DFT results

| Formula | Symmetry | Theory | Result |
|---|---|---|---|
| W3Ni2Ir2 | Cmmm | r²SCAN | states at the Fermi level 0.55 per eV per atom |
| Zn3MgY2 | P-3m1 | r²SCAN | wavelength (dip in reflectance) 690 nm; reflectance (dip in reflectance) 51 % |
| HgAs2 | P-3m1 | r2SCAN+rVV10 | electrons per atom (filled shells, Hg 5d) 10; band centre from the valence band top (filled shells, Hg 5d) -6.21 eV; electrons per atom (filled shells, As 4s) 1.8; band centre from the valence band top (filled shells, As 4s) -10.81 eV; electrons per atom (filled shells, As 4p) 3.2; band centre from the valence band top (filled shells, As 4p) -3.87 eV |
| SbN2Te2 | C2/m | r2SCAN+rVV10 | electrons per atom (filled shells, Te 5s) 1.9; band centre from the Fermi level (filled shells, Te 5s) -10.67 eV; electrons per atom (filled shells, Te 5p) 4.2; band centre from the Fermi level (filled shells, Te 5p) -2.07 eV |
| Ni2YCaSi4 | Amm2 | r²SCAN | mean Bader basin volume (Ca) 12.6 Å³; mean Bader basin volume (Y) 14.8 Å³; mean Bader basin volume (Ni) 15.4 Å³; mean Bader basin volume (Si) 18.3 Å³ |
| Sc6MgZr | P4/mmm | r²SCAN | hydrostatic bulk modulus 53.2 GPa |
| Bi2MgF12 | P-1 | GW (G₀W₀@r2SCAN) | calculated least direct gap 6.29 eV; quasiparticle weight at valence top 0.73; quasiparticle weight at conduction bottom 0.82; calculated band gap with spin-orbit coupling 6.32 eV; calculated least direct gap with spin-orbit coupling 6.32 eV |
| Zn7PdLa2 | P-4m2 | r²SCAN | shear modulus 19.4 GPa; Young's modulus 53.8 GPa; Poisson ratio 0.39; density 7.23 g/cm³; hydrostatic bulk modulus 79.5 GPa; universal anisotropy index 0.71 |
| SmCaNaBr6 | P-31c | r2SCAN+rVV10 | volume 32.5 Å³/atom |
| Zn4Au2Y | Cmmm | r²SCAN | mean Bader charge (Y) 1.86 e; mean Bader charge (Au) -1.21 e; mean Bader charge (Zn) 0.14 e |
| RhCoTa2 | P4/mmm | r²SCAN | interband ε2 (0.5 eV) 63; interband ε2 (0.75 eV) 44; interband ε2 (1 eV) 37; interband ε2 (1.25 eV) 33; interband ε2 (1.5 eV) 27; interband ε2 (2 eV) 22 |
| Pa2EuBa3O9 | C2 | HSE06 | calculated band gap 1.48 eV |